DFT results

With r2SCAN on HSE06 geometries, we obtain for B on Ga's site in wurtzite GaN (P63mc) (charge +1, spin 1/2, about C3v symmetry, nucleus: Ga with 4 N at 1.95 Å, 2.96 Å from the atom with the most spin) a ⁶⁹Ga quadrupole coupling constant of 0.42 MHz and a ∫(ρ↑ − ρ↓) dV over the atom's Voronoi cell of -0.004 electrons.
Calculations on the F-vacancy pair (F_O–v_Ga) in monoclinic gallium(III) oxide (charge 0, spin 1, on the Ga site with 4 O at a mean 1.84 Å and the O site with 3 Ga at a mean 1.91 Å, about C1 symmetry, nucleus: Ga with 6 O at 1.89 to 2.03 Å, part of the defect, 3.69 Å from the atom with the most spin) with HSE06 hybrid DFT yield a ⁶⁹Ga quadrupole coupling constant of 17.5 MHz, a η_Q of 0.49, a ∫(ρ↑ − ρ↓) dV over the atom's Voronoi cell of -0.011 electrons, a s contribution to the site's PAW-sphere spin magnetisation of -0.005 electrons and a p-projected spin magnetization within the atom's PAW sphere of -0.008 electrons.